Q: What does PBE0 give for C16H4Cl4N4 (P-1) (-0.5% biaxial strain in the (001) plane)?
A: The theoretical min. direct gap is 2.998 eV.